{"formula": "monoclinic ZrO2", "sg": "P21/c", "case": "Ta on Zr's site next to interstitial O, charge 0, spin 1/2, about C1 symmetry, nucleus: O with 2 O at 2.03 to 2.30 Å and 3 Zr at 2.11 to 2.38 Å, part of the defect and with the most spin", "xc": "HSE", "remark": "this charge is never the stable one", "¹⁷O A-tensor eigenvalue of smallest magnitude [MHz]": 35.8, "¹⁷O principal hyperfine coupling constant (middle by magnitude) [MHz]": 36.4, "¹⁷O HFC principal value Aii (greatest in magnitude) [MHz]": -249, "core-polarization contribution to the ¹⁷O isotropic hyperfine coupling constant [MHz]": 83.3}
{"formula": "periclase (MgO)", "case": "substitutional Zr impurity at the Mg site, charge 0, spin 1, about D4h symmetry, nucleus: O with 5 Mg at 2.02 to 2.14 Å and 1 Zr at 2.21 Å, 2.21 Å from the atom with the most spin, mean of 4 alike", "xc": "HSE", "¹⁷O A-tensor eigenvalue of smallest magnitude [MHz]": 3.58, "¹⁷O principal hyperfine coupling constant (middle by magnitude) [MHz]": 4.07, "¹⁷O HFC principal value Aii (greatest in magnitude) [MHz]": -6.36, "core-polarization contribution to the ¹⁷O isotropic hyperfine coupling constant [MHz]": 1.60}
{"formula": "corundum (Al₂O₃)", "case": "Mo in an interstitial position, charge +2, spin 1, about S6 symmetry, nucleus: O with 4 Al at 1.87 to 1.97 Å, 4.25 Å from the atom with the most spin, mean of 6 alike", "xc": "HSE", "¹⁷O A-tensor eigenvalue of smallest magnitude [MHz]": -0.24, "¹⁷O principal hyperfine coupling constant (middle by magnitude) [MHz]": -0.29, "¹⁷O HFC principal value Aii (greatest in magnitude) [MHz]": -0.95, "core-polarization contribution to the ¹⁷O isotropic hyperfine coupling constant [MHz]": 0.08}
{"formula": "monoclinic HfO2", "sg": "P21/c", "case": "Nb on Hf's site next to Si on Hf's site, charge 0, spin 1/2, about C1 symmetry, nucleus: O with 3 Hf at 2.11 to 2.24 Å and 1 Nb at 2.21 Å, 2.21 Å from the atom with the most spin", "xc": "HSE", "¹⁷O A-tensor eigenvalue of smallest magnitude [MHz]": 3.48, "¹⁷O principal hyperfine coupling constant (middle by magnitude) [MHz]": 5.38, "¹⁷O HFC principal value Aii (greatest in magnitude) [MHz]": -7.44, "core-polarization contribution to the ¹⁷O isotropic hyperfine coupling constant [MHz]": 1.67}